PaIrAl (P-62m, No. 189) by r2SCAN meta-GGA => interband ε2 (0.5 eV) 53, interband ε2 (0.75 eV) 42, interband ε2 (1 eV) 30, interband ε2 (1.25 eV) 31, interband ε2 (1.5 eV) 25, interband ε2 (2 eV) 23